{"compound": "YScO3 (yttrium scandate)", "space_group": "Ibca, no. 73", "system": "Y monovacancy (VY), Wyckoff position 8d at (0.25, 0.03, 0)", "method": "HSE06", "remark": "further charges may be stable", "transition level ε(−/3−) measured from the VBM [eV]": 1.94, "transition level ε(−/3−) measured down from the CBM [eV]": 3.70}
{"compound": "Zn3TeS2", "space_group": "Cc, no. 9", "system": "Te monovacancy (VTe)", "method": "HSE06", "transition level ε(2+/0) measured from the VBM [eV]": 1.30, "transition level ε(2+/0) measured down from the CBM [eV]": 1.28}
{"compound": "Ga5Bi3O12", "space_group": "Ia-3d, no. 230", "system": "Ga-site vanadium, Wyckoff position 24d at (0.38, 0, 0.25)", "method": "r²SCAN with HSE06 band edges", "remark": "further charges may be stable", "transition level ε(2+/+) measured from the VBM [eV]": 2.40, "transition level ε(2+/+) measured down from the CBM [eV]": 2.00, "transition level ε(+/0) measured from the VBM [eV]": 2.74, "transition level ε(+/0) measured down from the CBM [eV]": 1.67}
{"compound": "praseodymium indate perovskite", "system": "In-site Sn (SnIn)", "method": "DD-RSH-CAM", "remark": "further charges may be stable; 4f levels left out", "transition level ε(+/−) measured from the VBM [eV]": 4.92, "transition level ε(+/−) measured down from the CBM [eV]": 0.33}
{"compound": "ordered W0.5Mo0.5S2", "space_group": "Amm2, no. 38", "system": "S monovacancy (VS), crystallographic site 4d, (x, y, z) = (0, 0.12, 0.33)", "method": "r²SCAN+rVV10 with HSE06 band edges", "transition level ε(0/−) measured from the VBM [eV]": 0.92, "transition level ε(0/−) measured down from the CBM [eV]": 0.61}
{"compound": "AgZnInSe3", "space_group": "Cm", "system": "Al on Zn's site", "method": "DD-RSH-CAM", "transition level ε(+/0) measured from the VBM [eV]": 1.33, "transition level ε(+/0) measured down from the CBM [eV]": 0.01}
{"compound": "ScSb3Te6", "space_group": "R-3m, no. 166", "system": "Te antisite on the Sb site (TeSb)", "method": "HSE06", "transition level ε(+/−) measured from the VBM [eV]": 0.57, "transition level ε(+/−) measured down from the CBM [eV]": 0.45}
{"compound": "LiNbO3-type magnesium metatitanate", "system": "native O interstitial (O_{i})", "method": "HSE06", "remark": "further charges may be stable", "transition level ε(0/2−) measured from the VBM [eV]": 3.12, "transition level ε(0/2−) measured down from the CBM [eV]": 1.99}
{"compound": "wurtzite beryllia", "space_group": "P63mc, no. 186", "system": "vacancy-B pair (VBe–BBe)", "method": "PBE0", "transition level ε(2+/+) measured from the VBM [eV]": 0.76, "transition level ε(+/0) measured from the VBM [eV]": 1.57, "transition level ε(0/−) measured from the VBM [eV]": 2.25, "transition level ε(−/3−) measured from the VBM [eV]": 8.73}
{"compound": "tetragonal perovskite PTO", "system": "W interstitial (W_{i})", "method": "DD-RSH-CAM", "transition level ε(+/0) measured from the VBM [eV]": 2.66, "transition level ε(+/0) measured down from the CBM [eV]": 1.19}
{"compound": "Li6NBr3", "space_group": "Ibca, no. 73", "system": "H interstitial (H_{i})", "method": "DD-RSH-CAM", "transition level ε(+/−) measured from the VBM [eV]": 3.55, "transition level ε(+/−) measured down from the CBM [eV]": 1.39}
{"compound": "BeCdS2", "space_group": "Pna21, no. 33", "system": "S antisite on the Cd site (SCd)", "method": "DD-RSH-CAM", "transition level ε(−/2−) measured from the VBM [eV]": 2.51, "transition level ε(−/2−) measured down from the CBM [eV]": 1.64}